DFT (PBEsol) gives Ag3In3Ni4 (P2/m, no. 10) a Debye temperature from elastic wave velocities of 249.3 K.